SG4 predicts that a neutral vacancy on the O sublattice (site 4 of 4) in NbO8Ti2W (Cmm2) (24-atom cell) has a DOS within ~0.4 eV of EF of 0.403 states/eV per atom. DFT-PBEsol predicts that a neutral Sc-on-Ag antisite in AgAu2Mg2Sc2Zn (P-4m2) (32-atom cell) has a DOS within ~0.4 eV of EF of 0.584 states/eV per atom. optB88-vdW predicts that Ru replacing Sn in fluorite-type PtSn2 (1 in 16) has a DOS within ~0.4 eV of EF of 0.497 states/eV per atom. DFT (LDA) gives Ga7LaZn5 (C2) (remark: doubtful) a DOS within ~0.4 eV of EF of 0.363 states/eV per atom. DFT-HSE06 gives Al2NbO9Sr3 (P-3m1) a DOS within ~0.4 eV of EF of 0.291 states/eV per atom. HISS predicts that Al substituting for Sn (site 2 of 2) in ScRu4Sn3 (I4/mmm) (1 in 12) has a DOS within ~0.4 eV of EF of 0.176 states/eV per atom. r2SCAN+rVV10 gives AcMnOTe2 (C2/m) (remark: not the ground state) a DOS within ~0.4 eV of EF of 0.256 states/eV per atom, a spin polarization around the Fermi energy of 70.52 % and a maximum atom-resolved spin moment of 4.086 Bohr magnetons. DFT-r2SCAN gives Na replacing Sr in InMg2SnSr (I4mm) (1 in 9) a DOS within ~0.4 eV of EF of 0.243 states/eV per atom. HSE06+D3(BJ) gives Hf2Se3Te3Ti (P3m1) (remark: doubtful) a DOS within ~0.4 eV of EF of 0.155 states/eV per atom. DFT-r2SCAN predicts that Mo3Si2V3 (R32) has a DOS within ~0.4 eV of EF of 0.461 states/eV per atom. HSE12s gives Fe replacing Co in Co2La5Sn (Fmmm) (1 in 8) a DOS within ~0.4 eV of EF of 0.816 states/eV per atom. DFT (LDA) predicts that Ca2Pd3Si (R-3m) has a DOS within ~0.4 eV of EF of 0.378 states/eV per atom. optB88-vdW gives PdTi4Zn (P4/mmm) a DOS within ~0.4 eV of EF of 0.797 states/eV per atom. DFT-r2SCAN gives Al replacing Ga in FeSi-type GaPd (1 in 16) a DOS within ~0.4 eV of EF of 0.275 states/eV per atom. HSE12 predicts that a neutral Pd vacancy (6-fold site) in Pd7ZnAs2Te2 (I4/mmm) (24-atom cell) has a DOS within ~0.4 eV of EF of 0.350 states/eV per atom. DFT-PBEsol gives CrPd6Ga (P4/mmm) a DOS within ~0.4 eV of EF of 0.969 states/eV per atom, a spin polarization around the Fermi energy of 40.87 % and a maximum atom-resolved spin moment of 2.635 Bohr magnetons. WC predicts that AuBaP (P6_3/mmc) has a DOS within ~0.4 eV of EF of 0.172 states/eV per atom. DFT-r2SCAN predicts that a neutral Se-on-W antisite (next to 6 S) in S6Se2VW3 (Imm2) (24-atom cell) has a DOS within ~0.4 eV of EF of 0.242 states/eV per atom. mBEEF gives CuAu-type IrNb a DOS within ~0.4 eV of EF of 0.797 states/eV per atom. r2SCAN+SOC gives In substituting for Zn in LaAu2Zn2 (I4/mmm) (1 in 10) a DOS within ~0.4 eV of EF of 0.528 states/eV per atom. HSE12 gives a neutral Ga vacancy (10-fold site) in CaNi4Ga8 (C2/m) (26-atom cell) a DOS within ~0.4 eV of EF of 0.275 states/eV per atom. DFT-HSE06 gives Pd replacing Co in BCo2 (I4/mcm) (1 in 16) (remark: doubtful: the cells may be in different spin or electronic states, so their differences needn't come from the stated change) a DOS within ~0.4 eV of EF of 0.184 states/eV per atom, a spin polarization around the Fermi energy of 25.44 %, a net magnetic moment of the simulation cell (spin only) of 23.31 Bohr magnetons and a maximum atom-resolved spin moment of 2.046 Bohr magnetons. r2SCAN+rVV10 predicts that Mo replacing Ti (site 2 of 2) in Ni3Ti-type Pd3Ti (1 in 12) has a DOS within ~0.4 eV of EF of 0.576 states/eV per atom. DFT-PBEsol predicts that YScAgHg3 (P1) (remark: doubtful: the cells may differ in a second way, such as a distortion that only some of them made, so their differences needn't come from the stated change) has a DOS within ~0.4 eV of EF of 0.521 states/eV per atom. DFT-HSE06 predicts that Hf3N4Sr (P6_3/mmc) has a DOS within ~0.4 eV of EF of 0.211 states/eV per atom. BEEF-vdW gives a neutral Al-on-Cu antisite (site 2 of 8) in RuCu8Al3 (P3m1) (36-atom cell) a DOS within ~0.4 eV of EF of 0.386 states/eV per atom. GAM predicts that GaIn5Pt10 (P2/m) has a DOS within ~0.4 eV of EF of 0.356 states/eV per atom and an E_mix (ref. Pt5Ga3 and Pt5In3, both Pbam) of 0.721 meV atom⁻¹. DFT-HSE06 gives Cu replacing Zn in Au3TiZn2 (P4/mmm) (1 in 8) a DOS within ~0.4 eV of EF of 0.337 states/eV per atom, a spin polarization around the Fermi energy of 9.62 %, a net magnetic moment of the simulation cell (spin only) of 4.609 Bohr magnetons and a maximum atom-resolved spin moment of 0.948 Bohr magnetons. DFT-PBEsol predicts that Si substituting for Al (next to 5 Al) in BaRhAl6 (P4/mmm) (1 in 24) has a DOS within ~0.4 eV of EF of 0.362 states/eV per atom. DFT-HSE06 gives Pb replacing Tl in TeTl (C2/c) (1 in 16) (remark: doubtful) a DOS within ~0.4 eV of EF of 0.130 states/eV per atom. DFT (LDA) predicts that B3CRu2 (Fmm2) has a DOS within ~0.4 eV of EF of 0.437 states/eV per atom. DFT-r2SCAN predicts that Ba3Al5 (P63/mmc) has a DOS within ~0.4 eV of EF of 0.427 states/eV per atom.